1. nickel metavanadate (P2/m): r2SCAN+U density ρ 3.88 g/cm3, energy above the lowest-energy combination of other phases 22 meV per atom
2. CaMg2Pd9 (R-3): r2SCAN meta-GGA density ρ 9.11 g/cm3, E_coh 3.97 eV per atom, density of states at the Fermi level 0.412 per eV per atom
3. SrLaAlTiO6 (R3): r2SCAN+U density ρ 5.79 g/cm3, energy above the lowest-energy combination of other phases 8 meV per atom
4. InTe3 (P-3m1): r2SCAN+rVV10 density ρ 5.84 g/cm3, energy above the lowest-energy combination of other phases 122 meV per atom, E_coh 2.69 eV per atom, density of states at the Fermi level 0.01 per eV per atom
5. La3GdW6O24 (C2): r2SCAN meta-GGA density ρ 6.81 g/cm3, energy above the lowest-energy combination of other phases 31 meV per atom, E_coh 6.70 eV per atom
6. La3SnC (Pnma): r2SCAN meta-GGA density ρ 6.42 g/cm3, energy above the lowest-energy combination of other phases 66 meV per atom, E_coh 5.08 eV per atom, density of states at the Fermi level 0.59 per eV per atom
7. CrRe3N2 (P-6m2), spin-restricted: r2SCAN meta-GGA density ρ 16.29 g/cm3, E_coh 6.16 eV per atom, density of states at the Fermi level 0.56 per eV per atom
8. BaAg2SiSe4 (P3121): r2SCAN+rVV10 density ρ 5.41 g/cm3, energy above the lowest-energy combination of other phases 15 meV per atom, E_coh 3.93 eV per atom [experimental value: BaAg2SiSe4 (tetragonal, I-42m): density 5.631 g/cm³ (calculated from X-ray cell)]
9. Ba3Mg4Ir4 (I4/mmm): r2SCAN+rVV10 density ρ 8.29 g/cm3, E_coh 4.27 eV per atom, density of states at the Fermi level 0.30 per eV per atom
10. GeNb3S6 (P6322): r2SCAN+rVV10 density ρ 4.63 g/cm3, energy above the lowest-energy combination of other phases -10 meV per atom, E_coh 5.42 eV per atom, density of states at the Fermi level 0.29 per eV per atom [experimental value: GeNb3S6 (2H-NbS2 superstructure, hexagonal): density 4.64 g/cm³ (calculated from lattice parameters, X-ray)]
11. Au2InGe3As (Pmma): r2SCAN meta-GGA density ρ 8.35 g/cm3, E_coh 3.44 eV per atom, density of states at the Fermi level 0.19 per eV per atom
12. BaSc2In2O (P4/mmm): r2SCAN meta-GGA density ρ 5.49 g/cm3, energy above the lowest-energy combination of other phases 206 meV per atom, E_coh 4.23 eV per atom, density of states at the Fermi level 0.64 per eV per atom
13. Hg3In2O6 (P63/mcm): r2SCAN meta-GGA density ρ 8.06 g/cm3, energy above the lowest-energy combination of other phases 106 meV per atom, E_coh 3.07 eV per atom
14. LiGdHg7Zn7Se8S8 (Cm): r2SCAN+rVV10 density ρ 6.25 g/cm3, energy above the lowest-energy combination of other phases 117 meV per atom
15. BaCaCdGa2GeO8 (Pc): r2SCAN meta-GGA density ρ 5.14 g/cm3, energy above the lowest-energy combination of other phases 48 meV per atom, E_coh 4.93 eV per atom
16. Ag3Ga2Te5 (C2): r2SCAN meta-GGA density ρ 5.95 g/cm3, energy above the lowest-energy combination of other phases 35 meV per atom, E_coh 2.82 eV per atom, density of states at the Fermi level 0.39 per eV per atom
17. Ti4O4N (I4/m): r2SCAN meta-GGA density ρ 4.92 g/cm3, energy above the lowest-energy combination of other phases 50 meV per atom, E_coh 6.64 eV per atom, density of states at the Fermi level 0.25 per eV per atom
18. RbNaCaLu4O8 (P21/m): r2SCAN meta-GGA density ρ 6.85 g/cm3, energy above the lowest-energy combination of other phases 26 meV per atom, E_coh 6.22 eV per atom
19. Al3SbTe2Se (Pca21): r2SCAN+rVV10 density ρ 4.24 g/cm3, E_coh 3.63 eV per atom
20. Gd16Si8O39 (P1): r2SCAN meta-GGA density ρ 6.75 g/cm3, energy above the lowest-energy combination of other phases 11 meV per atom, E_coh 6.91 eV per atom
21. BeInI3 (Pmma): r2SCAN+rVV10 density ρ 4.87 g/cm3, energy above the lowest-energy combination of other phases 47 meV per atom, E_coh 2.73 eV per atom
22. Ca2CrRe2O12 (C2/c): r2SCAN meta-GGA density ρ 4.88 g/cm3, energy above the lowest-energy combination of other phases 34 meV per atom, E_coh 5.60 eV per atom
23. germanium selenide (Pnma): r2SCAN+rVV10 density ρ 5.29 g/cm3, energy above the lowest-energy combination of other phases 6 meV per atom, E_coh 3.62 eV per atom [experimental value: GeSe (orthorhombic, Pnma): density 5.56 g/cm³]
24. PaSc5C5 (Cm): r2SCAN meta-GGA density ρ 5.17 g/cm3, energy above the lowest-energy combination of other phases 19 meV per atom, E_coh 6.48 eV per atom